formula, symmetry, theory, result, experiment
YCuS2, P21/c, r2SCAN+rVV10, calculated density 4.90 g/cc; E_coh 5.28 eV atom⁻¹, -
Ga2Mn5O8, I-42m, r2SCAN+U, calculated density 4.47 g/cc; ΔE vs. competing phases 114 meV/atom, -
TiBeLiF7, R3, r2SCAN+U, calculated density 2.15 g/cc, -
Ni2MnLa, P-4m2, r2SCAN, calculated density 7.25 g/cc; ΔE vs. competing phases 13 meV/atom; E_coh 4.38 eV atom⁻¹, -
Fe3CoAgCa3O12, R3, r2SCAN, calculated density 5.20 g/cc; ΔE vs. competing phases 86 meV/atom; E_coh 4.92 eV atom⁻¹; total DOS at the Fermi energy 0.18 per eV per atom, -
CoNi2P, I-4, PBEsol, calculated density 8.29 g/cc; total DOS at the Fermi energy 0.85 per eV per atom, -
Ga4CoLi11, P-43m, r2SCAN, calculated density 2.83 g/cc; ΔE vs. competing phases 26 meV/atom; E_coh 2.31 eV atom⁻¹; total DOS at the Fermi energy 0.28 per eV per atom, -
RuO3, R-3c, r2SCAN+rVV10, calculated density 5.78 g/cc; E_coh 4.62 eV atom⁻¹; total DOS at the Fermi energy 0.407 per eV per atom, -
MoGaO2, C2/m, r2SCAN, calculated density 6.94 g/cc; ΔE vs. competing phases 97 meV/atom; E_coh 5.15 eV atom⁻¹; total DOS at the Fermi energy 0.15 per eV per atom, -
Sn3GaAs5, P3m1, r2SCAN+rVV10, calculated density 6.36 g/cc; ΔE vs. competing phases 21 meV/atom; E_coh 3.33 eV atom⁻¹; total DOS at the Fermi energy 0.23 per eV per atom, -
AgNa2O2, Immm, r2SCAN, calculated density 4.22 g/cc; ΔE vs. competing phases 67 meV/atom; E_coh 3.13 eV atom⁻¹, -
Gd2NiMnO6, P21/c, r2SCAN+U, calculated density 7.84 g/cc; ΔE vs. competing phases -48 meV/atom, -
MgAlGeN3, P21, r2SCAN, calculated density 4.07 g/cc; ΔE vs. competing phases 3 meV/atom; E_coh 4.95 eV atom⁻¹, -
PdMn2, Cmcm, r2SCAN, calculated density 8.09 g/cc; ΔE vs. competing phases 3 meV/atom; E_coh 3.88 eV atom⁻¹; total DOS at the Fermi energy 0.47 per eV per atom, -
IrCuSi2, Pmc21, r2SCAN, calculated density 9.38 g/cc; E_coh 5.41 eV atom⁻¹; total DOS at the Fermi energy 0.227 per eV per atom, -
Ge3Se7, Cc, r2SCAN+rVV10, calculated density 4.69 g/cc; ΔE vs. competing phases 72 meV/atom; E_coh 3.31 eV atom⁻¹, "Ge0.30Se0.70 (alloy, amorphous): density 4.34 g/cm³"
Ta2AuCuSe5, P2_1/m, r2SCAN+rVV10, calculated density 8.67 g/cc; ΔE vs. competing phases 70 meV/atom; E_coh 4.87 eV atom⁻¹; total DOS at the Fermi energy 0.22 per eV per atom, -
BeHgO2, P1, r2SCAN+rVV10, calculated density 8.45 g/cc; ΔE vs. competing phases 109 meV/atom; E_coh 4.21 eV atom⁻¹, -
BaB2C4, P-6, r2SCAN, calculated density 3.69 g/cc; E_coh 6.66 eV atom⁻¹, -
Fe2Nb, Fd-3m, r2SCAN, calculated density 8.29 g/cc; ΔE vs. competing phases 8 meV/atom; E_coh 5.27 eV atom⁻¹; total DOS at the Fermi energy 1.07 per eV per atom, -
La2Si3, Fmmm, r2SCAN, calculated density 4.74 g/cc; E_coh 5.13 eV atom⁻¹; total DOS at the Fermi energy 0.318 per eV per atom, -
PdTe2, P-3m1, r2SCAN, calculated density 7.99 g/cc; ΔE vs. competing phases -54 meV/atom; E_coh 3.21 eV atom⁻¹; total DOS at the Fermi energy 0.47 per eV per atom, "density 8.3 g/cm³ (Cd(OH)2 (C6) type, single crystal, X-ray density)"
CoMgC, P3, r2SCAN, calculated density 3.85 g/cc; ΔE vs. competing phases 67 meV/atom; E_coh 4.62 eV atom⁻¹; total DOS at the Fermi energy 0.47 per eV per atom, -
GeSb2Po2Te2, R-3m, r2SCAN+rVV10, calculated density 7.37 g/cc; ΔE vs. competing phases 14 meV/atom; E_coh 2.84 eV atom⁻¹; total DOS at the Fermi energy 0.00 per eV per atom, -
CoV2Hf, R-3m, r2SCAN, calculated density 9.59 g/cc; ΔE vs. competing phases 97 meV/atom; E_coh 5.22 eV atom⁻¹; total DOS at the Fermi energy 0.75 per eV per atom, -
Zr2CO6, P-1, r2SCAN+rVV10, calculated density 4.30 g/cc; E_coh 7.00 eV atom⁻¹, -
InScS2, R-3m, optB86b-vdW, calculated density 4.18 g/cc; ΔE vs. competing phases 6 meV/atom, -
Ni2BaCl6, P-1, r2SCAN+U, calculated density 3.27 g/cc; ΔE vs. competing phases 48 meV/atom, -
TiKTe2, R-3m, r2SCAN, calculated density 4.68 g/cc; ΔE vs. competing phases 24 meV/atom; E_coh 3.55 eV atom⁻¹; total DOS at the Fermi energy 0.40 per eV per atom, -
TiNdTe3, Pnma, r2SCAN+rVV10, calculated density 6.62 g/cc; ΔE vs. competing phases 41 meV/atom; total DOS at the Fermi energy 0.08 per eV per atom, -
Cr2PoTe2, P-1, r2SCAN, calculated density 7.10 g/cc; E_coh 3.11 eV atom⁻¹; total DOS at the Fermi energy 0.252 per eV per atom, -
Bi4SnCr2, P-3m1, r2SCAN+rVV10, calculated density 9.05 g/cc; ΔE vs. competing phases 61 meV/atom; E_coh 2.96 eV atom⁻¹; total DOS at the Fermi energy 0.34 per eV per atom, -